DFT results

compound, symmetry, method, result
KUTiO₅, #15, r2SCAN+U, Ti NQCC (absolute value) 10.1 MHz; frequency of the uppermost Ti NQR line 2.11 MHz
Cs₂ZrI₅Br, #107, r2SCAN+rVV10, Zr NQCC (absolute value) 10.3 MHz; frequency of the uppermost Zr NQR line 3.08 MHz; bromine electric field gradient (Vzz) 10.4 ×10²¹ V/m²; Br-site field-gradient asymmetry parameter 0.00; Br NQCC (absolute value) 77.7 MHz; frequency of the uppermost Br NQR line 38.9 MHz
MnSn₂SbSe₅, #36, r2SCAN+rVV10, Sb NQCC (absolute value) 107 MHz; frequency of the uppermost Sb NQR line 32.0 MHz
Ba₂MnSi₂O₇Cl, #100, r2SCAN+U, Mn NQCC (absolute value) 22.8 MHz; frequency of the uppermost Mn NQR line 6.85 MHz; silicon electric field gradient (Vzz) -3.29 ×10²¹ V/m²; Si-site field-gradient asymmetry parameter 0.76; chlorine electric field gradient (Vzz) 5.99 ×10²¹ V/m²; Cl-site field-gradient asymmetry parameter 0.00
Sc₅Co₂Zn, #140, r2SCAN meta-GGA, Zn NQCC (absolute value) 4.23 MHz; frequency of the uppermost Zn NQR line 1.24 MHz
KCaAlF₆, #74, r2SCAN meta-GGA, Ca NQCC (absolute value) 4.59 MHz; frequency of the uppermost Ca NQR line 0.912 MHz; aluminum electric field gradient (Vzz) 2.46 ×10²¹ V/m²; Al-site field-gradient asymmetry parameter 0.00; Al NQCC (absolute value) 8.71 MHz; frequency of the uppermost Al NQR line 2.61 MHz
Mg₂Pd₂In, #43, r2SCAN meta-GGA, Pd NQCC (absolute value) 154 MHz; frequency of the uppermost Pd NQR line 45.7 MHz; indium electric field gradient (Vzz) -9.51 ×10²¹ V/m²; In-site field-gradient asymmetry parameter 0.84; In NQCC (absolute value) 178 MHz; frequency of the uppermost In NQR line 27.8 MHz
ScCoGe, #129, r2SCAN meta-GGA, Co NQCC (absolute value) 30.9 MHz; frequency of the uppermost Co NQR line 6.62 MHz; germanium electric field gradient (Vzz) -1.05 ×10²¹ V/m²; Ge-site field-gradient asymmetry parameter 0.00; Ge NQCC (absolute value) 4.96 MHz; frequency of the uppermost Ge NQR line 0.827 MHz
BaBi₂Ta₂O₉, #36, r2SCAN meta-GGA, Bi NQCC (absolute value) 550 MHz; frequency of the uppermost Bi NQR line 90.8 MHz; tantalum electric field gradient (Vzz) -7.94 ×10²¹ V/m²; Ta-site field-gradient asymmetry parameter 0.74; Ta NQCC (absolute value) 609 MHz; frequency of the uppermost Ta NQR line 123 MHz
Ca2Rh5Ge4, Fmmm, r2SCAN meta-GGA, Ge NQCC (absolute value) 56.0 MHz; frequency of the uppermost Ge NQR line 8.89 MHz
C₁₅H₁₄CuIN₆O₂, #2, r2SCAN+rVV10, I NQCC (absolute value) 409 MHz; frequency of the uppermost I NQR line 113 MHz
Y₈As₃NSe₄, #166, r2SCAN meta-GGA, N NQCC (absolute value) 0.216 MHz; frequency of the uppermost N NQR line 0.162 MHz
Hf₂Rh₅Ge, #55, r2SCAN meta-GGA, Ge NQCC (absolute value) 29.4 MHz; frequency of the uppermost Ge NQR line 4.78 MHz
SrPt3In2, P6/mmm, r2SCAN meta-GGA, In NQCC (absolute value) 257 MHz; frequency of the uppermost In NQR line 42.8 MHz
EuNbF₆, #166, r2SCAN meta-GGA, Nb NQCC (absolute value) 91.9 MHz; frequency of the uppermost Nb NQR line 15.3 MHz; fluorine electric field gradient (Vzz) 5.98 ×10²¹ V/m²; F-site field-gradient asymmetry parameter 0.41
V₄Fe₃Ru, #123, r2SCAN meta-GGA, Ru NQCC (absolute value) 8.71 MHz; frequency of the uppermost Ru NQR line 2.61 MHz